| Formula | Symmetry | Case | Theory | Remark | Result |
|---|---|---|---|---|---|
| a shorted capacitor of polar (Pca21) Hf0.5Zr0.5O2 (111) between Ru(0001) electrodes | - | 6 cation planes thick, ordered alloy, hcp Ru strained to fit the film, abrupt single-domain model, polarization counted from cubic fluorite, with 1/4 O removed for each outermost cation at its top interface, polarized away from the top interface | PBEsol on r2SCAN+rVV10 geometries | the same calculation in HSE06 missed its lab check | electron barrier height for polarization directed away from the interface 1.41 eV; electron Schottky barrier height with polarization pointing toward the interface 1.75 eV; p-type Schottky barrier with polarisation pointing away from the interface 2.60 eV; hole barrier height for polarization directed toward the interface 2.26 eV |
| GaN | P63mc | wurtzite, (0001)[1-100] shear, all other stress components relaxed | RPBE | - | shear stress (true) at 1.4% applied shear strain 1.22 GPa; shear stress (true) at 3.5% applied shear strain 3.03 GPa; shear stress (true) at 7% applied shear strain 5.96 GPa; shear stress (true) at 10.5% applied shear strain 8.70 GPa; shear stress (true) at 14% applied shear strain 11.2 GPa; shear stress (true) at 17.5% applied shear strain 13.4 GPa |
| vacancy-compensated Pb-doped Pca2₁ HfO2, Pb on 6.25% of cation sites and vacancies on 3.12% of O sites | - | no applied stress, one quasirandom Hf30Pb2O62 supercell, single-domain homogeneous reversal, Pbcm-mediated, O crossing from one side of the cation planes to the other | PBEsol | the same calculation in r2SCAN+rVV10 missed its lab check; real films switch at far lower fields | intrinsic Ec from the steepest slope of the path (forward) 17.9 MV/cm; intrinsic coercive field for backward switching, from the steepest slope of the energy path 18.2 MV/cm |
| amorphous In-Ga-Zn oxide (In:Ga:Zn = 4:2:3) | - | O atom (bonded to 2 In, 1 Ga and 1 Zn; 2.75 Å from the defect) at interstitial H (charge +1; as a hydroxyl; nearest metals In at 2.6 Å, In at 2.6 Å, In at 2.7 Å, Ga at 2.8 Å and In at 3.0 Å) | HSE06 on r2SCAN geometries | such values missed their lab check; a learned potential made the glass; the sign means little, as η is near 1 | ¹⁷O quadrupole coupling C_Q (eQV_zz/h) -2.56 MHz |